DFT results

The band of the rock of NH2 bonded to Si (5 modes per cell) at the reacting site before the step Mo(CO)6 → Mo(CO)5* + CO on (0001) surface of β-Si3N4 bearing 6.0 NH2 and 6.0 NH per square nanometer (in-plane cell area of 1.5 nm²) was studied in DFT (PBEsol) (remark: not checked against measurements; rough, from few k-points), where its IR intensity per cell summed over both in-plane directions equals 800 km/mol.

The band of the O-H stretch of OH bonded to Si (one mode per cell) at the reacting site before the step Hf-O-H* + TiCl4 → Hf-O-TiCl3* + HCl (earlier: HfCl4 binds at O-H and loses Cl as HCl, then H2O replaces the grafted group's Cl with OH, releasing HCl (three times)) on hydroxylated α-cristobalite SiO2(101) (single silanols, 4.9 OH/nm²) (in-plane cell area of 1.6 nm²) was studied in rev-vdW-DF2 (remark: not checked against measurements), where its infrared intensity per cell for polarization perpendicular to the surface equals 6.5 km/mol.

The band of the C-C stretch of CH bonded to two C and Mo (mixed with the bend of CH bonded to two C and Mo; bend of CH bonded to two C and two Mo; the 2nd highest in wavenumber of 3 such; 2 modes per cell) at the reacting site after the step aniline → NHPh* + H* (aniline dissociates at a bond to H) on clean Mo(110) (in-plane cell area of 1.1 nm²) was studied in DFT (PBEsol) (remark: not checked against measurements; the product may have lower forms), where its infrared intensity per cell for polarization perpendicular to the surface equals 0.0 km/mol.

The band of the rock of CH3 bonded to N (mixed with the antisymmetric deformation of CH3 bonded to N; the highest in wavenumber of 3 such; 4 modes per cell) at the reacting site after the step Hf(NMe2)4 → Hf(NMe2)3* + NMe2* on Ru(0001), with a quarter layer of O in hcp hollows (2×2) (1.0 nm² cell) was studied in rev-vdW-DF2 (remark: not checked against measurements; the product may have lower forms), where its infrared intensity per cell for polarization perpendicular to the surface equals 4.4 km/mol.

Within rev-vdW-DF2, the band of the bend of SiH bonded to three Si (6 modes per cell) beside the reacting site before the step SiHCl3(g) → SiCl3* + H* (at two bonded surface atoms (bare Si and bare Si)) on otherwise hydrogen-terminated Si(110) surface (in-plane cell area of 1.3 nm²) (remark: not checked against measurements) is found to have an infrared intensity per cell for polarization perpendicular to the surface of 3.7 km/mol.

The band of the rock of CH3 bonded to N (the 3rd highest in wavenumber of 3 such; 6 modes per cell) at the reacting site after the step Ge-H* + Hf(NMe2)4 → Ge-Hf(NMe2)3* + HNMe2 on 2×1-reconstructed (100) face of germanium with one hydrogen atom chemisorbed on every dimer atom (in-plane cell area of 1.3 nm²) was studied in rev-vdW-DF2 (remark: not checked against measurements; the product may have lower forms), where its infrared intensity per cell for polarization perpendicular to the surface equals 1.7 km/mol.

The band of the twist of CH2 bonded to C and N (mixed with the rock of CH3 bonded to C; the lower in wavenumber of 2 such; one mode per cell) at the reacting site before the step O-H* + O-SiH2(NEt2)* → (O)2SiH2* + HNEt2 (earlier: SiH2(NEt2)2 binds at O-H and loses NEt2 as HNEt2) on amorphous InGaZnO4 surface carrying 6.9 × 10¹⁴ OH/cm² (in-plane cell area of 1.2 nm²) was studied in DFT (PBEsol) (remark: not checked against measurements; one small patch, and a learned potential made the glass; rough, from few k-points), where its IR intensity per cell summed over both in-plane directions equals 7.1 km/mol.

Within r²SCAN+rVV10, the band of the bend of CH bonded to two C and Ir (mixed with the C-C stretch of CH bonded to two C and Ir; the 2nd highest in wavenumber of 5 such; 2 modes per cell) at the reacting site before the step C5H5* + H* → CpH (earlier: CpH dissociates at a bond to H) on bare Ir(111) (1.0 nm² cell) (remark: not checked against measurements) is found to have an infrared intensity per cell for polarization perpendicular to the surface of 0.0 km/mol.

The band of the bend of OH bonded to three Hf (the higher in wavenumber of 2 such; one mode per cell) at the reacting site after the step O-H* + O-MoO2Cl* → (O)2MoO2* + HCl (earlier: MoO2Cl2 binds at O-H and loses Cl as HCl) on hydroxylated monoclinic HfO2(-111), with 2.3 terminal OH and 2.3 bridging OH per nm² (1.3 nm² cell) was studied in rev-vdW-DF2 (remark: not checked against measurements; other bonds also changed, which the equation doesn't show; the product may have lower forms), where its infrared intensity per cell for polarization perpendicular to the surface equals 0.0 km/mol.

The band of the symmetric Si-C stretch of CH3 bonded to Si (one mode per cell) at the reacting site after the step SiMe3(NMe2) → SiMe3* + NMe2* on W(110) with a (2×1) half-layer of O in threefold hollows (in-plane cell area of 1.1 nm²) was studied in rev-vdW-DF2 (remark: not checked against measurements; the product may have lower forms), where its infrared intensity per cell for polarization perpendicular to the surface equals 0.5 km/mol.

Within rev-vdW-DF2, the band of the antisymmetric deformation of CH3 bonded to Si (mixed with the antisymmetric deformation of CH3 bonded to Al; 4 modes per cell) at the reacting site after the step SiMe3* → SiMe2* + Me* (earlier: SiMe3(NMe2) dissociates at its bond to NMe2) on bare Al(111) (1.1 nm² cell) (remark: not checked against measurements; the product may have lower forms) is found to have an infrared intensity per cell for polarization perpendicular to the surface of 1.5 km/mol.

Within r²SCAN+rVV10, the band of the symmetric La-O stretch of OH bonded to Hf and two La (mixed with the antisymmetric La-O stretch of O bonded to Hf and three La; skeletal bend at Hf bonded to two Cl and four O; one mode per cell) at the reacting site after the step O-HfCl3* + H2O → O-HfCl2(OH)* + HCl (earlier: HfCl4 binds at O-H and loses Cl as HCl) on hydroxyl-covered (0001) facet of hexagonal-phase La2O3 (10.0 OH/nm²) (in-plane cell area of 1.2 nm²) (remark: not checked against measurements; one of several forms of this termination; the product may have lower forms; less sure, as it couples to atoms that were held) is found to have an infrared intensity per cell for polarization perpendicular to the surface of 15 km/mol.